Calculated properties

HSE06 run on RuCoNiAl3 (P4mm) finished: theoretical band gap = 0.00 eV